Formula & Case & Functional & Remark & Result \\
\hline
Ga-Zn-O in the amorphous phase (Ga:Zn at. ratio 1:2) & Zn atom (bonded to 4 O; 3.14 Å from the defect) at an O vacancy (charge +2; the missing O was bonded to 1 Ga and 3 Zn; nearest metals Ga at 2.1 Å, Zn at 2.2 Å, Zn at 2.4 Å, Zn at 3.1 Å and Zn at 3.1 Å) & HSE06 on r2SCAN geometries & such values missed their lab check; a learned potential made the glass; the sign means little, as η is near 1 & ⁶⁷Zn NMR quadrupolar coupling parameter C_Q -21.2 MHz \\
isolated neutral K–Rb diatomic system & lowest electronic state found, spin-unrestricted & scalar-relativistic r2SCAN & - & ⟨S²⟩(R = 2 Å) 0.00; ⟨S²⟩(R = 2.2 Å) 0.00; ⟨S²⟩(R = 2.4 Å) 0.00; ⟨S²⟩(R = 2.6 Å) 0.00; ⟨S²⟩(R = 2.8 Å) 0.00; ⟨S²⟩(R = 3 Å) 0.00 \\
β-Si$_{3}$N$_{4}$(0001) (OH: 6.0 nm⁻², NH: 6.0 nm⁻²) & etch step (*N)2(*NH)SiF + H2O(g) → (*N)(*NH)SiF(OH) + *NH (H2O breaking the Si-N back bond (to *N)), 1.50 nm² cell & rev-vdW-DF2//r2SCAN+rVV10 & r2SCAN+rVV10 missed its lab check on barriers; a higher saddle may lie on the way; the saddle covers only a later part of the step; the saddle covers only part of the step; the saddle may be that of another motion; the surface is metastable, as it has a lower form & E$_{a}$,rev 0.66 eV \\
an isolated pair of neutral As and Tl atoms & lowest electronic state found & scalar-relativistic r2SCAN & - & energy gap between the two lowest electronic configurations found at 2.2 Å 0.56 eV; energy gap between the two lowest electronic configurations found at 2.4 Å 0.23 eV \\
the aqueous cleavage of the Si-Cl bond of Si(SiH3)3-Cl (a cluster model of silicon after a halogen's etch) by HF2⁻ & 3 further explicit waters, etchant at 1 mol/L, direct path with no adduct & r2SCAN-D4/SMD//B3LYP-D4 & this method missed its lab check; no saddle was found, so a constrained structure stands in for it & relative free energy of the TS (Si-F formation and Si-Cl cleavage, separated reactants = 0, 25 °C) 61.3 kJ/mol \\
the gas-phase reaction AsMe2(tBu) → AsMe2 + tBu & - & CCSD(T)//PBE0-D3(BJ) & - & bond dissociation enthalpy (BDE) at 298 K 249.7 kJ/mol \\
gas-phase conversion of Ir(acac)(cod) to Ir(SiH$_{3}$)$_{2}$(acac)(cod) via oxidative addition of Si$_{2}$H$_{6}$ & acac: acetylacetonate, cod: 1,5-cyclooctadiene & r2SCAN-D4//ωB97X-D3(BJ) & the same calculation in ωB97M-V missed its lab check on transition metals' reaction enthalpies & enthalpy change from reactants to products at 298 K -73.4 kJ/mol \\
zinc-blende silicon carbide & C-site In (In$_\text{C}$) & HSE06 hybrid DFT & not checked against measurements & charge-state transition level (−/0) referenced to the VBM 2.02 eV; charge-state transition level (−/0) under the CBM 0.21 eV \\